First-principles data

We ran DFT (r2SCAN) on orthorhombic Tb2ZnS4 [Pnma] and found that its enthalpy of formation is -2.0 eV per atom. When tetragonal Co2Ni5Si [P4/mmm] is calculated with DFT (r2SCAN), the enthalpy of formation is -0.2 eV per atom. When trigonal Ca2MnAl2GeSi2 [P3m1] is calculated with DFT (r2SCAN), the enthalpy of formation is -0.3 eV per atom. We ran DFT (r2SCAN) on tetragonal Ru3Zn2Si2 [I4/mmm] and found that its enthalpy of formation is -0.4 eV per atom. When KTh2Sb3 [P-3m1] is calculated with r2SCAN+rVV10, the enthalpy of formation is -0.9 eV per atom. When orthorhombic calcium zirconate is calculated with DFT (r2SCAN), the enthalpy of formation is -3.6 eV per atom. As measured, it has a formation enthalpy of -1766.9 kJ/mol (perovskite, 298.15 K). When tetragonal Ti4GeBi2 [I4/mcm] is calculated with DFT (r2SCAN), the enthalpy of formation is -0.4 eV per atom. We ran r2SCAN+rVV10 on tetragonal NaBa2La5Zn16Al8 [P4/mmm] and found that its enthalpy of formation is -0.4 eV per atom. When AgBi6Zr6S19Cl5 [P21/m] is calculated with r2SCAN+rVV10, the enthalpy of formation is -1.2 eV per atom. When monoclinic Rb6K12Tm5AgV12O48 [C2/m] is calculated with DFT (r2SCAN), the enthalpy of formation is -2.7 eV per atom. When tetragonal TlBa4InTa2O12 [I4_1/a] is calculated with DFT (r2SCAN), the enthalpy of formation is -2.8 eV per atom. We ran DFT (r2SCAN) on hexagonal Zr7W2Ge2C8 [P6_3/mmc] and found that its enthalpy of formation is -0.7 eV per atom. When trigonal Hg4Zr12N11 [P-3m1] is calculated with DFT (r2SCAN), the enthalpy of formation is -1.6 eV per atom. When Sr4SiTeSe [Pnma] is calculated with r2SCAN+rVV10, the enthalpy of formation is -1.4 eV per atom. We ran DFT (r2SCAN) on rhombohedral MnFe6Co [R-3m] and found that its enthalpy of formation is 0.0 eV per atom. We ran DFT (PBEsol) on HfNb4C3NH [Cm] and found that its enthalpy of formation is -0.8 eV per atom. When hexagonal Pr4Th6H6Se15 [P6_3/m] is calculated with DFT (r2SCAN), the enthalpy of formation is -1.8 eV per atom. When rhombohedral U4CN3 [R-3m] is calculated with DFT (r2SCAN), the enthalpy of formation is -1.2 eV per atom. When triclinic BiMg3Al5Te9 [P1] is calculated with r2SCAN+rVV10, the enthalpy of formation is -0.6 eV per atom. We ran DFT (r2SCAN) on monoclinic ordered Ba4Ga2Hf0.5Ti0.5TeO12 [C2/m] and found that its enthalpy of formation is -2.6 eV per atom. We ran DFT (r2SCAN) on monoclinic Li3BiZn2O6 [C2/m] and found that its enthalpy of formation is -1.6 eV per atom. We ran DFT (r2SCAN) on cubic TcFe2Co [Fm-3m] and found that its enthalpy of formation is 0.1 eV per atom. We ran DFT (r2SCAN) on monoclinic (NH4)4KMgZn6In2F21 [C2] and found that its enthalpy of formation is -1.9 eV per atom. When monoclinic Ag4HgGe2S7 [Cc] is calculated with DFT (r2SCAN), the enthalpy of formation is -0.3 eV per atom. We ran hybrid DFT (HSE06) on triclinic NaLa23V7O44(PO4) [P1] and found that its enthalpy of formation is -3.3 eV per atom. We ran DFT (r2SCAN) on monoclinic Al6As6O23 [Pm] (spin-restricted) and found that its enthalpy of formation is -2.1 eV per atom. We ran DFT (r2SCAN) on tetragonal AuAs [P4_2/mmc] and found that its enthalpy of formation is 0.0 eV per atom. We ran r2SCAN+D4 on KLa7Pt2Rh2Te6 [P-3m1] and found that its enthalpy of formation is -1.5 eV per atom. When orthorhombic HfSn2O6 [Cmmm] is calculated with DFT (r2SCAN), the enthalpy of formation is -2.5 eV per atom. When monoclinic Ag23InBAs7S32 [Cm] is calculated with hybrid DFT (HSE06), the enthalpy of formation is -0.2 eV per atom. We ran r2SCAN+rVV10 on rhombohedral Sr7Cd4As4Te5 [R-3m] and found that its enthalpy of formation is -1.4 eV per atom. We ran DFT (r2SCAN) on L12 LaPd3 [Pm-3m] and found that its enthalpy of formation is -0.8 eV per atom.